Formula	Symmetry	Method	Lowest optical-branch frequency at the BZ center (negative for an imaginary mode) [cm^-1]
MnZnSn2O6	R3	DFT-HSE06	118.7
LaCdSi	I41md	PET-OMAD-S (machine-learned potential)	-45.53